compound	symmetry	case	theory	remark	result	lab value
indium monosulfide (InS)	-	2D sheet, bilayer, one layer rotated by 180°, S directly above In	HSE06	-	ionization energy 6.61 eV	-
GaAlP2 (gallium aluminum phosphide)	Pmc2_1	-	PET-MAD-S 1.6+D3(BJ) (machine-learned potential)	-	mean atomic volume 20.1 Å3/atom	-
Cd3ZnTeSSe2	Pm	superlattice with a 3 + 3 repeat	HSE06@PBE	doubtful: the cells may differ in a second way, such as a distortion that only some of them made, so their differences needn't come from the stated change	calculated band-gap energy 1.22 eV	-
Sc2AlInN4 (scandium aluminum indium nitride)	Pmma	superlattice with a 2 + 2 repeat	SevenNet-0+D3(BJ) (machine-learned potential)	-	E_f -1.28 eV/atom	-
InGaPAs	Pm	superlattice with a 2 + 2 repeat	PBE	-	density ρ 4.822 g/cm³; mean distance to the closest neighbouring atom 2.492 Å; a 8.260 Å; unit-cell parameter b 4.125 Å; lattice constant c 11.74 Å; conventional unit cell angle β 90.00 deg	-
wurtzite aluminum nitride	P6_3mc	-	LDA	-	hole effective mass (harmonic mean over directions) 0.608 m0	-
rocksalt zirconium nitride	Fm-3m	-	PBE	-	density ρ 7.198 g/cm³; a 4.596 Å; mean interatomic distance between zirconium and its 6 nearest neighbouring atoms 2.298 Å	density 7.34 g/cm³ (rock-salt (B1), theoretical density from lattice constant), a = 4.577 Å (fcc)
BAlAs2	P3m1	-	HSE06	-	calculated band-gap energy 0.86 eV	-